Simulation summary

[r²SCAN] Ca3MgCdAl (I4/mmm): density = 2.808 g/cm³, mean NN distance = 3.292 angstrom, lattice parameter along the a axis = 5.377 angstrom, cell parameter along the c axis = 23.23 angstrom, average bond length from Mg to its 14 closest atoms = 3.555 angstrom, average bond length from Cd to its 14 closest atoms = 3.558 angstrom